First-principles data

According to r2SCAN, a cadmium-for-silver substitution in LiAgAl$_2$Se$_4$ [I-42m] (1 of 5 replaced) has an a-axis length of 5.602 angstrom, a c-axis lattice parameter of 12.28 angstrom, an average distance from the dopant site to its 4 nearest neighbors of 2.663 angstrom and a relative variation of the volume per atom of 1.613 %. According to MACE-MPA-0 (machine-learned potential), MnFe$_2$CoNi$_2$ [P4/mmm] has a bulk modulus B of 117 GPa. At the r2SCAN level, a scandium-for-indium substitution in La$_6$In$_2$CO [Fm-3m] (1 of 8 replaced) (remark: doubtful) shows a substitution energy E$_{sub}$ of 2.8 eV. According to r2SCAN, an indium-for-zinc substitution in FrZnAs [P6$_3$/mmc] (1 of 8 replaced) has an a-axis length of 4.307 angstrom, a c-axis lattice parameter of 12.24 angstrom, an average distance from the dopant site to its 3 nearest neighbors of 2.613 angstrom and a relative variation of the volume per atom of 3.116 %. According to Stillinger-Weber (force field), Hg2Zn3Cd5S4Se6 [Cm] has a modulus of rigidity (Hill average) of 29.94 GPa, a VRH-averaged elastic modulus E of 77.50 GPa, a Γ-point frequency of the computational cell's topmost phonon branch of 418.5 cm^-1, a ΔH$_{mix}$ relative to HgZn$_4$S$_2$Se$_3$ (R3m) and HgCd$_4$S$_2$Se$_3$ (R3m) of 7.892 meV/atom, a ν$_{VRH}$ of 0.294 and a polycrystalline longitudinal sound velocity of 4.189 km s⁻¹. At the HSE06 level, Ge substituting for Ga in Zn2GaNO2 [Cmc21] (1 in 6) (remark: doubtful: it includes the strain energy of another functional's geometry) shows a substitution energy E$_{sub}$ of 1.6 eV. According to LDA, a lanthanum-for-yttrium substitution in BaYF$_5$ [C2/c] (1 of 4 replaced) (remark: doubtful: it includes the strain energy of another functional's geometry) has a substitution energy E$_{sub}$ of 0.5 eV. At the PBEsol level, Sr$_2$PtPd$_3$Ga$_4$ [P-4m2] shows a density of states within about 0.4 eV of the Fermi energy of 0.516 states/eV per atom.